Simulation summary

According to r2SCAN and r2SCAN+rVV10, BaSrSeS (space group R3m, rhombohedral) has an optical permittivity ε_opt of 4.60, an ionic dielectric constant ε_ion of 6.70, an index of refraction of 2.14, a birefringence δ of 0.002, a sub-bandgap reflectance of 0.132 and an electronic polarisability of 16.4 Å³ per formula unit.